DFT results

compound & space group & method & magnetic moment [μ_B/atom] \\
\hline
KPN2 & I-42d & r2SCAN & 0.00 \\
Pb2B2O5 & C2/c & r2SCAN & 0.00 \\
β-gallium(II) sulfide & - & r²SCAN+rVV10 & 0.00 \\
Ti-Ga compound Ti2Ga & P6_3/mmc & r2SCAN & 0.22 \\
LiZrS2 (lithium zirconium sulfide) & P-3m1 & PBEsol & 0.00 \\
CaGa2As2 (calcium gallium arsenide) & R-3m & r2SCAN & 0.00 \\
SCBO (SrCu2(BO3)2) & I-42m & r2SCAN & 0.00 \\
Li4BaCd & Cmcm & r2SCAN & 0.00 \\